crystal, case, theory, remark, result
"H-covered Si(001)-2×1, with one Sb atom in the nearest like top site that isn't bonded to the site", "reaction H* + H* → H2(g) (recombinative desorption) at neighbouring atoms of two dimers in one row (Si-H and Si-H), no H on Sb, 2.36 nm² cell", RPBE//r2SCAN+rVV10, not checked against measurements, "reaction energy (to the separated products) 2.09 eV; reaction energy (to the adsorbed products, before desorption) 2.12 eV; desorption energy of the gaseous product -0.03 eV"
α-cristobalite SiO2(101) surface with 4.9 single silanols/nm², "etch step (*O)2HfF2 + HF(g) + H2O(g) → (*O)HfF3 + *OH + H2O(g) (HF breaking the Hf-O back bond, with H2O as the proton's relay; once the site has reacted with 1 HF; Hf in place of the reacting Si atom; the site also has a dative bond to *OH), supercell cross-section 1.63 nm²", r2SCAN+rVV10, not checked against measurements; other bonds change too, "reaction energy (from the separated reactants to the separated products, at the best site found) -0.71 eV"
hydrogenated amorphous silicon carbonitride (SiCN:H) with 39% H (modelled as Si36N22C28H54), "reaction Si-CH3 + HBr → Si-Br + CH4 of one molecule with one Si-CH3 bond, at one 1.87 Å bond picked as typical, with the attacked Si bonded to 1 H and 3 C, and the leaving C to 3 H and 1 Si at angles of 105°, 113° and 114° to the bond", PBE0-D3(BJ) on r2SCAN+rVV10 geometries, the same calculation in r2SCAN+rVV10 missed its lab check on reaction energies; the glass is a bond-switching model, "reaction energy (from the free gas and the empty glass, with the by-product removed to the gas, negative if favourable) -1.21 eV"
the reaction cyclo[CCCHCHCH]* → CCHCHCHC* on Si-terminated ZrSi2(021) (axes c < a < b), -, r2SCAN+rVV10//rev-vdW-DF2, not checked against measurements, reaction energy (each species adsorbed separately) 0.83 eV
"NH2/NH-terminated amorphous Si3N4 (4.3 NH2/nm², 4.3 NH/nm²)", "reaction N-H* + Ru(tmm)(CO)3 → N-Ru(CO)3(tmm·H)* (Ru(tmm)(CO)3 = tricarbonyl(trimethylenemethane)ruthenium) at a full inhibitor layer of trichloro(propyl)silane (bound by Si(nPr)Cl3 + H* → SiC3H7Cl2* + HCl; 2.6 per nm²), simulation cell cross-section 1.16 nm²", HSE06-D3(BJ)//r2SCAN+rVV10, not checked against measurements; its edge-sharing tetrahedra may be unusually reactive; one patch of a glass that a learned potential made; the slab has a lower form, reaction energy (from the separated reactants to the adsorbed products) 2.31 eV
decomposition of adsorbed COH to adsorbed OH and adsorbed atomic carbon on Ni/Si-terminated NiSi(111), -, rev-vdW-DF2, not checked against measurements; the surface itself rearranges, reaction energy (each species adsorbed separately) -1.45 eV
surface decomposition of CH2CHCH* to CHCHCH* + H* on the Al termination of RuAl(100), -, optB88-vdW//rev-vdW-DF2, not checked against measurements, reaction energy (each species adsorbed separately) 0.03 eV
protonation of adsorbed acac by H2O* to form Hacac* and OH* on Ir(111), "Hacac: acetylacetone (enol), acac: acetylacetonate", rev-vdW-DF2, not checked against measurements, reaction energy (each species adsorbed separately) 0.34 eV
"Ru(0001) surface reaction step RuCl2(CO)3(s) + AlH3(s) → RuCl(CO)3(s) + AlH3Cl(s), with (s) denoting an adsorbed surface species", -, optB88-vdW//rev-vdW-DF2, this method puts whole depositions too far uphill, reaction energy (each species adsorbed separately) -1.14 eV
amorphous-phase Al2O3, "reaction Al-O + H2 → Al-H + H-O of one molecule with one Al-O bond, one bond chosen as representative, 1.83 Å long, coordination 5 O at the attacked Al and 3 Al at the leaving O, angles to the bond at that O 98° and 107°", rev-vdW-DF2 on r2SCAN+rVV10 geometries, the same calculation in r2SCAN+rVV10 missed its lab check on reaction energies; a learned potential made the glass; other bonds change too; the search is unsure in glasses with a metal, "reaction energy (from the free gas and the empty glass, negative if favourable) 1.72 eV"
surface reaction AlH3(N(CH3)3)(ads) → AlH3(ads) + N(CH3)3(ads) on Al3Ta(110) with Al termination, -, r2SCAN+rVV10//rev-vdW-DF2, this method puts whole depositions too far uphill, reaction energy (each species adsorbed separately) -0.20 eV
otherwise clean silicon (001)-(2×1) surface, "reaction PH2* → PH* + H* (decomposition of an adsorbed fragment; the group's H moves to a surface Si atom that is two bonds from its site, and its P atom bonds to a surface Si atom that is two bonds from its site) at the two atoms of one dimer (Ge-PH2 and Ge-H), periodic surface cell, 2.36 nm²", HSE06-D3(BJ)//r2SCAN+rVV10, not checked against measurements; a bare dimer is flat rather than buckled in some state, "reaction energy -0.30 eV; reaction energy (to the product, at the best site found) -0.59 eV"
CHC* dissociation to C2* + H* over Si-terminated HfSi(210) (lattice constants b < c < a), -, r2SCAN+rVV10//rev-vdW-DF2, not checked against measurements, reaction energy (each species adsorbed separately) 0.22 eV
surface reaction CH3NC_ads → CH2NC_ads + H_ads on single-crystal Ni(111), -, optB88-vdW//rev-vdW-DF2, not checked against measurements, reaction energy (each species adsorbed separately) 0.44 eV
dissociation of SiI2N(C(CH3)(NCH(CH3)2))(CH(CH3)2)* into SiIN(C(CH3)(NCH(CH3)2))(CH(CH3)2)* and I* on the Si-terminated NiSi2(111) surface, -, optB88-vdW//rev-vdW-DF2, not checked against measurements, reaction energy (each species adsorbed separately) -0.53 eV
reaction Rh(Me-amd)(CO)2* → Rh(CH3NC(CH3)NCH2)(CO)2* + H* on Al/Rh-terminated RhAl(110), "Me-amd: N,N'-dimethylacetamidinate", optB88-vdW//rev-vdW-DF2, this method puts whole depositions too far uphill, reaction energy (each species adsorbed separately) -0.05 eV
otherwise H-covered Si(001)-2×1 under −1.5% in-plane strain, "reaction Cl* + H* → HCl(g) (recombinative desorption; both atoms leave one Si atom) with both atoms from the first of two neighbouring top atoms that aren't dimerised (SiH-Cl and SiH-H), periodic surface cell, 2.29 nm²", rev-vdW-DF2//r2SCAN+rVV10, not checked against measurements, "reaction energy (to the separated products) 2.18 eV; reaction energy (to the adsorbed products, before desorption) 1.92 eV; desorption energy of the gaseous product 0.26 eV"
breakdown of CH3NH already adsorbed on Co/Si-terminated CoSi2(110) into CH3* and NH*, -, RPBE//rev-vdW-DF2, not checked against measurements, reaction energy (each species adsorbed separately) -0.23 eV
the reaction SiH3SiH2* → SiH3* + SiH2* on Si-terminated MnP-type RhSi(011) (axes b < a < c), -, rev-vdW-DF2, not checked against measurements; an adsorbate has partly split, reaction energy (each species adsorbed separately) -0.54 eV
"amorphous WO3 surface bearing 4.1 OH groups per square nanometer, a model of the native oxide on W metal", "reaction Ru(dmbd)(CO)3 → C9H9O3Ru* + H* (by C-H scission; Ru(dmbd)(CO)3 = tricarbonyl(2,3-dimethylbutadiene)ruthenium), simulation cell cross-section 1.46 nm²", optB88-vdW//r2SCAN+rVV10, not checked against measurements; one patch of a glass that a learned potential made, reaction energy (from the separated reactants to the adsorbed products) 0.62 eV
reaction Ti(CH3NCH2)(N(CH3)2)* → Ti(N(CH3)2)* + CH3NCH2* on N/Ti-terminated TiN(100), -, r2SCAN+rVV10//rev-vdW-DF2, this method puts whole depositions too far uphill, reaction energy (each species adsorbed separately) 2.29 eV
SiBrCH3* dissociation to SiCH3* + Br* over Si-terminated TiSi(210) (lattice constants b < c < a), -, RPBE//rev-vdW-DF2, not checked against measurements, reaction energy (each species adsorbed separately) 0.27 eV
dissociation of adsorbed COOH into adsorbed CO and OH on Si-terminated hexagonal MoSi2(10-11), -, RPBE//rev-vdW-DF2, not checked against measurements; the surface itself rearranges, reaction energy (each species adsorbed separately) -1.05 eV
clean Pt(111) surface, "reaction EtOH → OEt* + H* (by O-H scission; EtOH = ethanol), simulation cell cross-section 1.07 nm²", optB88-vdW//r2SCAN+rVV10, not checked against measurements; its electronic state is in doubt, "reaction energy (from the separated reactants to the adsorbed products, with the surface annealed) 0.00 eV"